{"formula": "Al2Mn", "sg": "Fddd", "case": "point defect V_Mn^0, Al-rich limit, 24-atom supercell", "xc": "DFT-r2SCAN", "energy of formation [eV]": 1.02}
{"formula": "CdRbGeAs2", "sg": "P-1", "case": "point defect V_As^0 (site 4 of 4), pure-element reservoirs, 40-atom supercell", "xc": "AM05", "remark": "doubtful: it includes the strain energy of another functional's geometry", "energy of formation [eV]": 1.54}
{"formula": "Ga3Pd2RhSc3", "sg": "P-62m", "case": "point defect H_i^0, pure-element reservoirs, 27-atom supercell", "xc": "SevenNet-0 (machine-learned potential)", "energy of formation [eV]": -0.26}
{"formula": "SnHgCu2Se3Te", "sg": "Cm", "case": "point defect Sn_Hg^0, pure-element reservoirs, 32-atom supercell", "xc": "DFT-PBEsol", "energy of formation [eV]": 0.51}
{"formula": "Al3Ga3PSb5", "sg": "Pmm2", "case": "point defect V_Sb^0 (site 3 of 5), pure-element reservoirs, 24-atom supercell", "xc": "WC", "remark": "doubtful: it includes the strain energy of another functional's geometry", "energy of formation [eV]": 2.60}
{"formula": "Sc3As2Te", "sg": "I4/mmm", "case": "point defect V_As^0, pure-element reservoirs, 30-atom supercell", "xc": "BEEF-vdW", "remark": "doubtful: it includes the strain energy of another functional's geometry", "energy of formation [eV]": 3.34}
{"formula": "PtIr7", "sg": "Fm-3m", "case": "point defect Pt_Ir^0 (next to 10 Ir and 2 Pt), Pt-rich limit, 32-atom supercell", "xc": "OFR2", "remark": "doubtful: it includes the strain energy of another functional's geometry", "energy of formation [eV]": 0.10}
{"formula": "RhMn3Te8", "case": "neutral Rh-on-Mn antisite in a sheet, 36-atom cell, from the pure elements", "xc": "DFT-HSE06", "remark": "doubtful: it includes the strain energy of another functional's geometry", "energy of formation [eV]": -0.41}
{"formula": "AgWSr2O6", "sg": "C2/m", "case": "point defect H_i^0, pure-element reservoirs, 30-atom supercell", "xc": "DFT-PBEsol", "energy of formation [eV]": -1.06}
{"formula": "V2Zr3C5", "sg": "R-3m", "case": "point defect v_Zr^0 (site 1 of 2), pure-element reservoirs, 40-atom supercell", "xc": "r2SCAN+SOC", "remark": "doubtful: it includes the strain energy of another functional's geometry", "energy of formation [eV]": 8.11}
{"formula": "Mo2W5Ta", "sg": "Pbam", "case": "point defect W_Ta^0, pure-element reservoirs, 32-atom supercell", "xc": "DFT-r2SCAN", "energy of formation [eV]": 0.47}
{"formula": "Sn3Zr5Si", "sg": "P63/mcm", "case": "point defect Si_Sn^0, pure-element reservoirs, 36-atom supercell", "xc": "DFT (LDA)", "remark": "doubtful: it includes the strain energy of another functional's geometry", "energy of formation [eV]": 0.18}
{"formula": "Cd5S3Se2", "sg": "C2", "case": "point defect V_S^0 (site 2 of 2), pure-element reservoirs, 30-atom supercell", "xc": "DFT-r2SCAN", "energy of formation [eV]": 3.05}
{"formula": "Al5As3Sb2", "sg": "R3m", "case": "point defect As_Al^0 (site 5 of 5), pure-element reservoirs, 40-atom supercell", "xc": "DFT-PBEsol", "energy of formation [eV]": 1.80}
{"formula": "TaTi3Ge2Si6", "sg": "C222", "case": "point defect V_Ti^0 (next to 4 Ge and 6 Si), pure-element reservoirs, 48-atom supercell", "xc": "BEEF-vdW", "remark": "doubtful: it includes the strain energy of another functional's geometry", "energy of formation [eV]": 3.39}
{"formula": "Ga8P3As5", "sg": "Cm", "case": "neutral P-on-As antisite (site 2 of 5), 32-atom cell, from the pure elements", "xc": "r2SCAN+D3(BJ)-ATM", "energy of formation [eV]": -0.15}
{"formula": "Sn6Ge9Si", "sg": "Cm", "case": "point defect V_Sn^0 (site 6 of 6), pure-element reservoirs, 32-atom supercell", "xc": "DFT-r2SCAN", "remark": "doubtful: a label or description may not fit the structure that was computed", "energy of formation [eV]": 1.51}
{"formula": "Ti4CaO8", "sg": "R-3m", "case": "point defect V_Ti^0 (site 1 of 2), pure-element reservoirs, 26-atom supercell", "xc": "DFT (LDA)", "remark": "doubtful: it includes the strain energy of another functional's geometry", "energy of formation [eV]": 7.80}
{"formula": "Ag6Ca5Sr", "sg": "P2/m", "case": "point defect Sr_Ca^0 (site 2 of 3), pure-element reservoirs, 24-atom supercell", "xc": "OFR2", "remark": "doubtful: it includes the strain energy of another functional's geometry", "energy of formation [eV]": 0.06}
{"formula": "Mn2BaAs2O", "sg": "P4/mmm", "case": "point defect H_i^0, pure-element reservoirs, 24-atom supercell", "xc": "DFT-HSE06", "remark": "doubtful: it includes the strain energy of another functional's geometry", "energy of formation [eV]": 1.38}
{"formula": "V3ZrC4", "sg": "R-3m", "case": "point defect v_V^0 (site 1 of 2), pure-element reservoirs, 32-atom supercell", "xc": "DFT-r2SCAN", "energy of formation [eV]": 6.00}
{"formula": "InGa6As3Sb4", "sg": "Imm2", "case": "neutral Sb vacancy (site 4 of 4), 28-atom cell, from the pure elements", "xc": "DFT-HSE06", "remark": "doubtful: it includes the strain energy of another functional's geometry", "energy of formation [eV]": 3.17}
{"formula": "Sr2RuRhSi2", "sg": "P-4m2", "case": "neutral Si vacancy, 24-atom cell, from the pure elements", "xc": "DFT-r2SCAN", "remark": "doubtful: it includes the strain energy of another functional's geometry", "energy of formation [eV]": 3.51}
{"formula": "Hf3S2Se2Te2", "sg": "C2", "case": "neutral S-on-Te antisite, 27-atom cell, from the pure elements", "xc": "MACE-MPA-0+D3(BJ) (machine-learned potential)", "energy of formation [eV]": -1.29}